First-principles data

(101)-oriented α-cristobalite SiO2 with a single-silanol surface concentration of 4.9 × 10¹⁴ cm⁻², C atom (bonded to 3 H and Al; C-Al 1.94 Å) of intact adsorbed AlMe2Cl, surface coverage 0.61 nm⁻² by HSE06 ΔSCF on r2SCAN+rVV10 geometries (remark: not checked against measurements) -> C 1s BE shift from the vapor-phase Me2AlCl value for C with bonds to 3 H and Al -1.14 eV
hydroxylated m-HfO2(-111) slab with 2.3 singly coordinated and 2.3 bridge-bonded OH groups per nm² of surface, C atom (bonded to 3 H and N; one of 2 alike) of intact adsorbed HNMe2, surface coverage 0.76 nm⁻² by HSE06 ΔSCF on r2SCAN+rVV10 geometries (remark: not checked against measurements) -> core-level C 1s binding-energy shift (relative to C bonded to 3 H and N in gaseous HNMe2) -0.76 eV
clean Ru(0001) surface, C atom (in C6H18N3Ti; bonded to 3 H and N; C-N 1.46 Å; one of 5 alike) of the adsorbed product of the step Ti(NMe2)4 → Ti(NMe2)3* + NMe2*, surface coverage 0.99 nm⁻² by PBEsol ΔSCF on r2SCAN+rVV10 geometries (remark: not checked against measurements; the product may have lower forms) -> ΔBE(C 1s) relative to C bound to 3 H and N in TDMAT vapor, with the surface's pre-adsorption work function φ added -0.37 eV
bare RuAl(110), C atom (in C11H22HfN3; bonded to H and 2 C, and to Ru of the surface; one of 2 alike) of reacted HfCp(NMe2)3 (split into C11H22HfN3 (on Al and Ru) and H (on Ru)), coverage 1.00 per nm² by PBEsol ΔSCF on r2SCAN+rVV10 geometries (remark: not checked against measurements; other products may be lower) -> core-level C 1s binding-energy shift (relative to C bonded to H, 2 C and Hf in gaseous HfCp(NMe2)3, after adding the adsorbate-free surface's work function) -1.11 eV
H-covered Si(100)-p(2×1) with all dimers doubly occupied (one H per dimer Si), C atom (in COS; bonded to O and S, and to Si of the surface) of reacted COS (inserted into a surface Si-Si bond), surface coverage 0.85 nm⁻² by r2SCAN ΔSCF on r2SCAN+rVV10 geometries (remark: not checked against measurements; other products may be lower; less sure, as electrons probably drifted into a level that the hole pulls down) -> C 1s BE shift (ref. C bound to O and S in COS gas) -4.22 eV, final-state (screening) part of the C 1s shift (relative to C bonded to O and S in gaseous COS) -3.06 eV